TiMo5Pt2 [P-4m2] was studied in DFT-PBE, where its near-Fermi-level density of states (DOS, window half-width ≈ 0.2 eV) equals 1.079 states/eV per atom.
NiAgCu2 [P4/mmm] was studied in DFT-PBE, where its near-Fermi-level density of states (DOS, window half-width ≈ 0.2 eV) equals 0.499 states/eV per atom and its ⟨vF⟩ equals 4.893 10⁵ m/s.